Simulation summary

formula & system & theory & remark & result \\
\hline
gaseous VCl3(OtBu) & - & PBE0-D3(BJ) & - & shortest V-Cl bond length (center to ligand) 2.144 Å; longest V–Cl distance from central atom to ligand 2.160 Å; distance from the central V to the ligand O atom 1.694 Å; IAO atomic charge at the V center 1.26 e; net Bader charge on the V center 1.97 e \\
gaseous VCl3(NHMe)⁺ & singlet, cation of: trichloro(methylamido)vanadium & ωB97X-D3(BJ) & the ion is at best metastable & smallest vanadium–chlorine internuclear separation (central atom to ligand) 2.054 Å; longest V–Cl distance from the central atom to a ligand 2.078 Å; d(V–N) 1.733 Å; smallest Cl–V–Cl bond angle 109 degrees; maximum Cl–V–Cl valence angle 113 degrees; smallest Cl–V–N valence angle 107 degrees \\